When a wurtzite Al0.67Sc0.33N(0001) thin-film capacitor with its top and bottom Pt(111) electrodes shorted together (8 cation planes thick, ordered alloy with zigzag chains of the rarer cation, fcc Pt strained to fit the film, abrupt single-domain model, polarized from bottom to top, with one added H atom in the layer of cation plane 2 from the bottom, one per 55 Å², neutral cell, planes counted from the interface that the polarization points away from) is calculated with r2SCAN+rVV10 (remark: not checked against measurements), the out-of-plane component of the cation–anion relative polar displacement for cation layer 1 is 0.35 angstrom, the out-of-plane component of the cation–anion relative polar displacement for cation layer 2 is 0.52 angstrom, the out-of-plane component of the cation–anion relative polar displacement for cation layer 3 is 0.54 angstrom, the out-of-plane component of the cation–anion relative polar displacement for cation layer 4 is 0.53 angstrom, the out-of-plane component of the cation–anion relative polar displacement for cation layer 5 is 0.53 angstrom and the out-of-plane component of the cation–anion relative polar displacement for cation layer 6 is 0.53 angstrom.

We ran r2SCAN+rVV10 on a short-circuited Rh(111)/Hf0.5Zr0.5O2(111)/Rh(111) capacitor with the film in the ferroelectric Pca2_1 phase (6 cation planes thick, ordered alloy, fcc Rh strained to fit the film, abrupt single-domain model, polarization counted from cubic fluorite, polarized from bottom to top, with one O vacancy just above cation plane 4 from the bottom (by its place in the cubic fluorite), on a site that is fourfold in the bulk, one per 45 Å², neutral cell, planes counted from the interface that the polarization points away from) (remark: not checked against measurements) and found that its out-of-plane component of the cation–anion relative polar displacement for cation layer 1 is 0.13 angstrom, its out-of-plane component of the cation–anion relative polar displacement for cation layer 2 is 0.16 angstrom, its out-of-plane component of the cation–anion relative polar displacement for cation layer 3 is 0.16 angstrom, its out-of-plane component of the cation–anion relative polar displacement for cation layer 4 is 0.16 angstrom, its out-of-plane component of the cation–anion relative polar displacement for cation layer 5 is 0.21 angstrom and its out-of-plane component of the cation–anion relative polar displacement for cation layer 6 is 0.27 angstrom.